Q: What does PBEsol give for VTa3S10 (P4mm) (on the lattice of Ta3NbS10)?
A: The electronic DOS in a window of about ±0.4 eV centered on the Fermi energy is 0.486 states/eV per atom, the spin polarisation of the electronic states near the Fermi level is 25.05 % and the largest local spin magnetic moment μ_spin is 0.980 μB.

Task: estimate the rSCAN result for face-centered cubic gold.
Answer: electronic DOS in a window of about ±0.4 eV centered on the Fermi energy 0.265 states/eV per atom

Task: estimate the PBEsol result for Sn3HfSe8 (Cmmm) (at 1 GPa) (remark: doubtful: the average over energy may be far from the value at the Fermi level itself, and can even change the other way).
Answer: electronic DOS in a window of about ±0.4 eV centered on the Fermi energy 0.357 states/eV per atom

Q: What does r2SCAN give for GaInNAs (Cm)?
A: The electronic DOS in a window of about ±0.4 eV centered on the Fermi energy is 0.112 states/eV per atom.

Q: What does PBE+D3 give for Ga8Ca3 (Immm) (+2% biaxial strain in the (001) plane, other dimensions held)?
A: The electronic DOS in a window of about ±0.4 eV centered on the Fermi energy is 0.361 states/eV per atom.

Task: estimate the PBE+D3(BJ) result for NbWS4 (P-3m1) (remark: doubtful).
Answer: electronic DOS in a window of about ±0.4 eV centered on the Fermi energy 0.347 states/eV per atom

Q: What does SCAN give for NbHf3O8 (Pm-3m) (at 1.5 GPa) (remark: doubtful: the average over energy may be far from the value at the Fermi level itself, and can even change the other way)?
A: The electronic DOS in a window of about ±0.4 eV centered on the Fermi energy is 0.330 states/eV per atom.

Q: What does PBEsol give for ordered Hf0.5Zr0.5N (P-6m2)?
A: The electronic DOS in a window of about ±0.4 eV centered on the Fermi energy is 0.252 states/eV per atom and the ΔE relative to the C2/m configuration is -0.719 meV atom⁻¹.

Task: estimate the PBE result for Ge3SnS8 (P-4m2) (on the lattice of Hf3SnS8).
Answer: electronic DOS in a window of about ±0.4 eV centered on the Fermi energy 0.403 states/eV per atom

Q: What does MS2 give for Ir3RhO8 (Cmmm)?
A: The electronic DOS in a window of about ±0.4 eV centered on the Fermi energy is 0.456 states/eV per atom.

Task: estimate the PBE result for Pt4MoTaSi6 (Pm) (+1.6% uniaxial strain along [001], other dimensions held).
Answer: electronic DOS in a window of about ±0.4 eV centered on the Fermi energy 0.242 states/eV per atom, E_strain 3.761 meV atom⁻¹ and uniaxial stress (tension positive) 4.856 GPa

Task: estimate the PBE+SOC result for CrZr10Sb5 (I422) (+2% uniaxial strain along [110]).
Answer: electronic DOS in a window of about ±0.4 eV centered on the Fermi energy 0.841 states/eV per atom

Task: estimate the r2SCAN result for NbTa2C3 (P-6m2).
Answer: electronic DOS in a window of about ±0.4 eV centered on the Fermi energy 0.417 states/eV per atom

Task: estimate the LDA result for ordered W0.5Mo0.5S2 (Pm).
Answer: electronic DOS in a window of about ±0.4 eV centered on the Fermi energy 0.318 states/eV per atom

Task: estimate the LDA result for Bi (bismuth) (Fmmm).
Answer: electronic DOS in a window of about ±0.4 eV centered on the Fermi energy 0.571 states/eV per atom and frequency of the highest optical mode at Γ in the computed cell 102.0 cm⁻¹

Q: What does PBEsol give for Ta2S5 (Pmm2)?
A: The electronic DOS in a window of about ±0.4 eV centered on the Fermi energy is 0.336 states/eV per atom.

Task: estimate the r2SCAN+rVV10 result for ordered WZrS2.5Se1.5 (P3m1).
Answer: electronic DOS in a window of about ±0.4 eV centered on the Fermi energy 0.205 states/eV per atom

Task: estimate the LDA result for TaNbN2 (Imm2) (Imm2 order with 58% unlike pairs).
Answer: electronic DOS in a window of about ±0.4 eV centered on the Fermi energy 0.100 states/eV per atom

Task: estimate the PBE result for Ti2HfN3 (C2/m).
Answer: electronic DOS in a window of about ±0.4 eV centered on the Fermi energy 0.385 states/eV per atom and ΔE relative to the P2/m configuration 0.048 meV atom⁻¹

Task: estimate the PBE result for Ru3TiO8 (C2/m).
Answer: electronic DOS in a window of about ±0.4 eV centered on the Fermi energy 0.722 states/eV per atom

Q: What does PBE+D3(BJ) give for ordered W0.75Mo0.25S0.5Te1.5 (Pm) (at 2 GPa)?
A: The electronic DOS in a window of about ±0.4 eV centered on the Fermi energy is 0.316 states/eV per atom.

Q: What does LDA give for Ru5CuAl6 (Cmmm)?
A: The electronic DOS in a window of about ±0.4 eV centered on the Fermi energy is 0.495 states/eV per atom.

Task: estimate the r2SCAN+D3(BJ) result for B2NSb (Amm2).
Answer: electronic DOS in a window of about ±0.4 eV centered on the Fermi energy 0.210 states/eV per atom

Task: estimate the WC result for NbMo2TiO8 (Cmm2) (on the lattice of TiV2NbO8).
Answer: electronic DOS in a window of about ±0.4 eV centered on the Fermi energy 0.393 states/eV per atom